{"compound": "Sr2CuNi3Sb4", "space_group": "P-4m2", "system": "neutral Ni vacancy (V_Ni) (5-fold site), periodic cell with 30 atoms", "method": "r2SCAN meta-GGA", "average displacement of first-nearest-neighbor atoms away from the defect site [Å]": 0.056, "maximum host-atom displacement [Å]": 0.169}
{"compound": "ordered Hf0.25Zr0.75O2", "space_group": "C222", "system": "neutral Zr vacancy (V_Zr) (site 1 of 2), periodic cell with 36 atoms", "method": "HSE06 hybrid DFT", "average displacement of first-nearest-neighbor atoms away from the defect site [Å]": 0.210, "maximum host-atom displacement [Å]": 0.340}
{"compound": "GaAl4B3N8", "space_group": "Cm", "system": "neutral Al vacancy (V_Al) (site 4 of 4), periodic cell with 32 atoms", "method": "HSE06 hybrid DFT", "average displacement of first-nearest-neighbor atoms away from the defect site [Å]": 0.048, "maximum host-atom displacement [Å]": 0.116}
{"compound": "FeBiO4", "space_group": "Cmmm", "system": "neutral Bi antisite on the Fe site (Bi_Fe), periodic cell with 24 atoms", "method": "r2SCAN meta-GGA", "average displacement of first-nearest-neighbor atoms away from the defect site [Å]": 0.128, "maximum host-atom displacement [Å]": 0.163}
{"compound": "Nb2CuSn", "space_group": "P4/mmm", "system": "neutral Nb vacancy (V_Nb), periodic cell with 32 atoms", "method": "r2SCAN meta-GGA", "average displacement of first-nearest-neighbor atoms away from the defect site [Å]": -0.032, "maximum host-atom displacement [Å]": 0.083}
{"compound": "Pd2CuSn", "space_group": "P4/mmm", "system": "neutral Pd vacancy (V_Pd) (next to 4 Cu, 4 Pd and 4 Sn), periodic cell with 32 atoms", "method": "r2SCAN meta-GGA", "average displacement of first-nearest-neighbor atoms away from the defect site [Å]": -0.043, "maximum host-atom displacement [Å]": 0.077}
{"compound": "La2Pt4ZnGa3", "space_group": "P-4m2", "system": "neutral Ga vacancy (V_Ga) (5-fold site), periodic cell with 30 atoms", "method": "r2SCAN meta-GGA", "average displacement of first-nearest-neighbor atoms away from the defect site [Å]": -0.066, "maximum host-atom displacement [Å]": 0.287}
{"compound": "Na2YTlBr6", "space_group": "R3", "system": "neutral Y vacancy, 40-atom cell", "method": "r2SCAN meta-GGA", "remark": "doubtful: the result may have an error that comes from the set-up or the analysis", "average displacement of first-nearest-neighbor atoms away from the defect site [Å]": -0.024}
{"compound": "BaNi2Sn2O7", "space_group": "I4/mmm", "system": "neutral O vacancy (V_O) (6-fold site), periodic cell with 24 atoms", "method": "GGA-PBEsol", "remark": "not the ground state", "average displacement of first-nearest-neighbor atoms away from the defect site [Å]": -0.151, "maximum host-atom displacement [Å]": 0.151}
{"compound": "B4P3Sb", "space_group": "Amm2", "system": "neutral P vacancy (V_P) (site 1 of 2), periodic cell with 64 atoms", "method": "r2SCAN meta-GGA", "average displacement of first-nearest-neighbor atoms away from the defect site [Å]": -0.693, "maximum host-atom displacement [Å]": 2.292}
{"compound": "V2Co2Zn", "space_group": "P4/mbm", "system": "neutral Zn vacancy (Vac_Zn), periodic cell with 30 atoms", "method": "r2SCAN meta-GGA", "average displacement of first-nearest-neighbor atoms away from the defect site [Å]": 0.019, "maximum host-atom displacement [Å]": 0.185}
{"compound": "CdHg4ZnS6", "space_group": "Cm", "system": "neutral Hg vacancy (V_Hg) (site 1 of 2), periodic cell with 36 atoms", "method": "GGA-PBEsol", "average displacement of first-nearest-neighbor atoms away from the defect site [Å]": -0.213, "maximum host-atom displacement [Å]": 0.281}
{"compound": "CaGe3S4", "space_group": "Pm", "system": "neutral Ca vacancy (V_Ca), periodic cell with 32 atoms", "method": "rVV10", "average displacement of first-nearest-neighbor atoms away from the defect site [Å]": 0.077, "maximum host-atom displacement [Å]": 0.184}
{"compound": "HfZrC", "space_group": "P3m1", "system": "neutral Zr vacancy (V_Zr), periodic cell with 27 atoms", "method": "r2SCAN meta-GGA", "average displacement of first-nearest-neighbor atoms away from the defect site [Å]": 0.127, "maximum host-atom displacement [Å]": 0.128}
{"compound": "Sc6Rh5Ge", "space_group": "Immm", "system": "neutral Ge antisite on the Rh site (Ge_Rh) (site 3 of 3), periodic cell with 24 atoms", "method": "r2SCAN meta-GGA", "average displacement of first-nearest-neighbor atoms away from the defect site [Å]": 0.031, "maximum host-atom displacement [Å]": 0.097}
{"compound": "Ba2Mg4Sn3Bi", "space_group": "P-4m2", "system": "neutral Mg vacancy (V_Mg) (site 2 of 3), periodic cell with 30 atoms", "method": "r2SCAN meta-GGA", "average displacement of first-nearest-neighbor atoms away from the defect site [Å]": -0.001, "maximum host-atom displacement [Å]": 0.151}
{"compound": "BaCaMgTe3", "space_group": "Cmcm", "system": "neutral Te vacancy (V_Te) (6-fold site), periodic cell with 36 atoms", "method": "HSE06 hybrid DFT", "average displacement of first-nearest-neighbor atoms away from the defect site [Å]": -0.086, "maximum host-atom displacement [Å]": 0.437}
{"compound": "ordered PtGe0.5Si0.5", "space_group": "P21/m", "system": "neutral Si vacancy (V_Si), periodic cell with 32 atoms", "method": "r2SCAN meta-GGA", "average displacement of first-nearest-neighbor atoms away from the defect site [Å]": 0.010, "maximum host-atom displacement [Å]": 0.145}
{"compound": "Ga5Al3P2As6", "space_group": "Pm", "system": "neutral Al vacancy (V_Al) (site 1 of 3), periodic cell with 32 atoms", "method": "r2SCAN meta-GGA", "average displacement of first-nearest-neighbor atoms away from the defect site [Å]": -0.053, "maximum host-atom displacement [Å]": 0.121}
{"compound": "SnGe5", "space_group": "P3m1", "system": "neutral Ge vacancy (V_Ge) (site 2 of 10), periodic cell with 48 atoms", "method": "r2SCAN meta-GGA", "average displacement of first-nearest-neighbor atoms away from the defect site [Å]": -0.137, "maximum host-atom displacement [Å]": 0.344}
{"compound": "VW5N6", "space_group": "P-6m2", "system": "neutral W vacancy (Vac_W) (site 3 of 3), periodic cell with 48 atoms", "method": "r2SCAN meta-GGA", "average displacement of first-nearest-neighbor atoms away from the defect site [Å]": 0.042, "maximum host-atom displacement [Å]": 0.145}
{"compound": "LuAlSi", "space_group": "Cmcm", "system": "neutral Lu antisite on the Al site (Lu_Al), periodic cell with 36 atoms", "method": "r2SCAN meta-GGA", "average displacement of first-nearest-neighbor atoms away from the defect site [Å]": 0.058, "maximum host-atom displacement [Å]": 0.070}
{"compound": "Ca2CoIn8", "space_group": "P4/mmm", "system": "neutral In vacancy (V_In) (site 1 of 3), periodic cell with 33 atoms", "method": "r2SCAN meta-GGA", "average displacement of first-nearest-neighbor atoms away from the defect site [Å]": -0.048, "maximum host-atom displacement [Å]": 0.173}
{"compound": "Fe4Co3Ni", "space_group": "Pmmm", "system": "neutral Co-on-Ni antisite, 32-atom cell", "method": "r2SCAN meta-GGA", "average displacement of first-nearest-neighbor atoms away from the defect site [Å]": 0.000, "maximum host-atom displacement [Å]": 0.088}
{"compound": "TiPt2S3Se3", "space_group": "Cm", "system": "neutral Se-on-Pt antisite (next to 3 S and 3 Se), 27-atom cell", "method": "r²SCAN+D3(BJ)", "average displacement of first-nearest-neighbor atoms away from the defect site [Å]": 0.098, "maximum host-atom displacement [Å]": 0.162}
{"compound": "Zr2Ti3NbN6", "space_group": "Pm", "system": "neutral Zr antisite on the Ti site (Zr_Ti) (site 2 of 3), periodic cell with 24 atoms", "method": "r2SCAN meta-GGA", "average displacement of first-nearest-neighbor atoms away from the defect site [Å]": 0.055, "maximum host-atom displacement [Å]": 0.112}
{"compound": "ordered GaTe0.5Se0.5", "space_group": "P-1", "system": "neutral Te vacancy (V_Te) (site 2 of 2), periodic cell with 32 atoms", "method": "rVV10", "average displacement of first-nearest-neighbor atoms away from the defect site [Å]": -0.161, "maximum host-atom displacement [Å]": 0.541}
{"compound": "Ti2WMoS8", "space_group": "Pmm2", "system": "neutral S vacancy (next to 2 Ti and 1 W), 24-atom cell", "method": "r²SCAN+D3(BJ)", "average displacement of first-nearest-neighbor atoms away from the defect site [Å]": 0.210, "maximum host-atom displacement [Å]": 0.496}
{"compound": "ScIn4AlN6", "space_group": "C2", "system": "neutral In vacancy (V_In) (site 3 of 4), periodic cell with 36 atoms", "method": "r2SCAN meta-GGA", "average displacement of first-nearest-neighbor atoms away from the defect site [Å]": 0.244, "maximum host-atom displacement [Å]": 0.303}
{"compound": "Hf4NiAl", "space_group": "P4/mcc", "system": "neutral Hf vacancy (V_Hf), periodic cell with 24 atoms", "method": "r2SCAN meta-GGA", "average displacement of first-nearest-neighbor atoms away from the defect site [Å]": -0.083, "maximum host-atom displacement [Å]": 1.052}
{"compound": "SrRhGa6", "space_group": "P4/mmm", "system": "neutral Sr vacancy (V_Sr), periodic cell with 32 atoms", "method": "r2SCAN meta-GGA", "average displacement of first-nearest-neighbor atoms away from the defect site [Å]": -0.041, "maximum host-atom displacement [Å]": 0.139}
{"compound": "CdSn7O8", "space_group": "Amm2", "system": "neutral Sn vacancy (site 3 of 5), 32-atom cell", "method": "r²SCAN+D3(BJ)", "average displacement of first-nearest-neighbor atoms away from the defect site [Å]": 0.197, "maximum host-atom displacement [Å]": 0.211}